Calculated properties

Ti₂Pd₂In (P4/mbm) by DFT (r2SCAN) -> crystal density 8.30 g/cm^3, energy relative to competing phases 7 meV/atom, cohesive energy 4.53 eV/atom, Fermi-level density of states 0.75 per eV per atom
NaIn3 (Pm-3m) by DFT (r2SCAN) -> net spin moment 0.00 μ_B/atom
Zn₃Sn₃P₄ (P1̄) by r2SCAN+rVV10 -> crystal density 4.75 g/cm^3, energy relative to competing phases 46 meV/atom, cohesive energy 3.14 eV/atom
Ni₂FeSbO₆ (R3) by PBE0 -> calculated smallest direct band-gap energy Eg,dir 4.31 eV, crystal density 6.21 g/cm^3, energy relative to competing phases 34 meV/atom
Ga₂IrO₆ (C2) by hybrid DFT (HSE06) -> mean atomic volume 10.2 Å³/atom
W₂Ge (P4/mmm) by DFT (r2SCAN) -> heat of formation 0.09 eV/atom
Mo₂SiO₆ (P2₁/c) by DFT (r2SCAN) -> net spin moment 0.00 μ_B/atom
orthorhombic perovskite SrTcO₃ (Pnma) by DFT-PBEsol -> calculated band gap 0.54 eV
YCo₂Cu₃ (P6/mmm) by DFT-PBEsol -> net spin moment 0.32 μ_B/atom
V₃Se₄ (P6₃/m) by DFT (r2SCAN) -> heat of formation -1.00 eV/atom
Cu₃Pd(P₂O₇)₂ (P1̄) by r2SCAN+rVV10 -> calculated band gap 1.21 eV
AuGeP (P213) by hybrid DFT (HSE06) -> calculated band gap 0.00 eV
Cu₂MoO₅ (Cmce) by r2SCAN+U -> calculated smallest direct band-gap energy Eg,dir 1.98 eV
BiAlO₃ (Pnma) by optB86b-vdW -> mean atomic volume 10.9 Å³/atom
aluminum phosphate (P4̄3m) by DFT (r2SCAN) -> bulk elastic modulus 242 GPa [experimental value: AlPO4 (phase not stated): bulk modulus 36 GPa]
NbNiC (P4/mmm) by DFT-PBEsol -> crystal density 8.16 g/cm^3, energy relative to competing phases 67 meV/atom, Fermi-level density of states 0.81 per eV per atom
BaSnSb₂S₆ (P1̄) by DFT (r2SCAN) -> crystal density 4.12 g/cm^3, cohesive energy 3.61 eV/atom
Hf₂Ta₂B₂C₃ (P3̄m1) by DFT (r2SCAN) -> heat of formation -0.90 eV/atom
ReFeSi (Ama2) by DFT (r2SCAN) -> heat of formation -0.17 eV/atom
NaNi₄O₈ (Cmcm) by DFT (r2SCAN) -> heat of formation -1.11 eV/atom
NaFeO₃ (C2/m) by DFT (r2SCAN) -> heat of formation -1.46 eV/atom
Ta₃Ni₂Ga (C2/m) by DFT (r2SCAN) -> net spin moment 0.00 μ_B/atom
GaB (P1̄) by DFT (r2SCAN) -> mean atomic volume 13.7 Å³/atom
FeRu₃ (Pm3̄m) by DFT (r2SCAN) -> largest site-resolved magnetic moment 2.77 Bohr magnetons, spontaneous magnetization 0.00 T, magnitude of the spin polarisation P at the Fermi energy 0.00 %, energy of the lowest non-ferromagnetic order relative to the ferromagnetic state -8 meV per magnetic atom
BeMoN₂ (P6₃mc) by hybrid DFT (HSE06) -> calculated band gap 1.68 eV
nickel ferrite (Ima2) by r2SCAN+U -> largest site-resolved magnetic moment 3.99 Bohr magnetons, spontaneous magnetization 0.32 T, energy of the lowest non-ferromagnetic order relative to the ferromagnetic state -182.9 meV per magnetic atom [experimental value: NiFe2O4 (inverse spinel, Fd-3m): ordered moment 4.86 μB (for Fe, tetrahedral A site, neutron diffraction); NiFe2O4 (spinel, Fd-3m): saturation magnetisation 0.34 T (298 K)]
N₃S₃Cl₃ (P2₁/m) by HSE06+D3 -> mean atomic volume 20.4 Å³/atom
MnFeO₂(OH) (Cmc2₁) by r2SCAN+U+rVV10 -> heat of formation -1.61 eV/atom
Fe₄Al₂GeSi (P1) by DFT (r2SCAN) -> crystal density 6.39 g/cm^3, energy relative to competing phases 81 meV/atom, cohesive energy 4.44 eV/atom, Fermi-level density of states 0.43 per eV per atom
luzonite-type Ga₃AlAs₄(310) by DFT (r2SCAN) -> surface energy σ 0.94 J m⁻²
sulfur dioxide (Aea2) by hybrid DFT (HSE06) -> calculated band gap 4.09 eV
MgNiO₂ (Fd3̄m) by r2SCAN+U -> crystal density 5.18 g/cm^3, energy relative to competing phases 12 meV/atom